CoFeRu4Sc6 in P4/mmm, #123 (1:1 superlattice) was studied in HSE06 hybrid DFT (remark: doubtful: it includes the strain energy of another functional's geometry), where its ΔHf equals -0.55 eV/atom.
ordered CoTe0.5Se0.5S in Pm, #6 (1:1 superlattice) was studied in BEEF-vdW (remark: doubtful: the cells may be in different spin or electronic states, so their differences needn't come from the stated change), where its ΔHf equals -0.22 eV/atom.
A sheet of Te2As2S (two layers, parallel, Te over S) was studied in rVV10, where its calculated bandgap energy equals 0.68 eV.
Zn2Si in Fm-3m was studied in GGA-PBEsol, where its mass density equals 5.360 g/cm³, its average nearest-neighbor distance equals 2.519 Å, its lattice constant a equals 5.817 Å and its average distance from Zn to its 4 nearest neighbors equals 2.519 Å.
ordered Ta0.5Nb0.5S2 in P-3m1, #164 (1:1 superlattice) was studied in HSE06+D3(BJ), where its elastic stiffness coefficient c33 equals 78.18 GPa, its elastic stiffness coefficient c44 equals 29.47 GPa and its Poisson's ratio νH in the Hill approximation equals 0.176.
Within HSE06 hybrid DFT, Al4GdIn2Y in P4/mmm, #123 (1:1 superlattice) is found to have a N(E) within ~0.4 eV of EF of 0.322 states/eV per atom, a spin polarization near the Fermi level of -5.15 % and a maximum spin magnetic moment on a single atom of 7.162 Bohr magnetons.
ordered RbIn0.5Ga0.5AsH in P3m1, #156 (2:2 superlattice) was studied in HSE06 hybrid DFT, where its calculated bandgap energy equals 1.01 eV.
MgMnMo2O8 in P-1 (2 + 2 superlattice) was studied in r2SCAN meta-GGA (remark: not the ground state), where its mass density equals 5.001 g/cm³, its average nearest-neighbor distance equals 1.865 Å, its lattice constant a equals 4.716 Å, its unit cell dimension b equals 5.711 Å, its length of lattice vector c equals 9.844 Å and its average distance from Mg to its 6 nearest neighbors equals 2.097 Å.
Within GGA-PBEsol, CsRbCaMgSb2 in Pmm2 (1 + 1 superlattice) is found to have a ΔHf of -0.70 eV/atom.
Within GGA-PBEsol, ordered Zr0.5Ti0.5MoMgC in P3m1, #156 (1:1 superlattice) is found to have a N(E) within ~0.4 eV of EF of 0.686 states/eV per atom and a max. Γ phonon freq. (computed cell) of 666.9 cm^-1.
BiSbTe2U2 in P-4m2, #115 (1:1 superlattice) was studied in r2SCAN meta-GGA, where its ΔHf equals -0.90 eV/atom.
Within GGA-PBEsol, VFePt2 in P4/mmm (remark: doubtful) is found to have a lattice constant a of 3.780 Å, a length of lattice vector c of 3.786 Å, a mass density of 15.25 g/cm³, an average nearest-neighbor distance of 2.673 Å and an average distance from Pt to its 12 nearest neighbors of 2.674 Å.